DFT results

Compound  Case  Theory  ∠S–H–Ag [degrees]
zincblende zinc sulphide  Ag-H pair (Ag_Zn–H_i), charge 0, C3v symmetry, atom: the defect's H, with 1 S and 1 Ag as neighbours  r2SCAN meta-GGA  180